DFT results

Q: What does LAK on r2SCAN geometries give for an O atom (bonded to 2 Ga and 2 Zn at 1.93 to 2.16 Å) in non-crystalline In–Ga–Zn oxide with [In]:[Ga]:[Zn] = 1:2:1 (quenched sample no. 5, free of defects) (remark: such values missed their lab check; a learned potential made the glass)?
A: The C_Q (e²qQ/h) of ¹⁷O is -1.18 MHz.

Task: estimate the ωB97X-D3(BJ) result for the gas-phase addition Mo((CH3)3CN)2Cl2 + HCl → Mo((CH3)3CNH)((CH3)3CN)Cl3.
Answer: q_Hirshfeld(Mo) in the product 0.72 e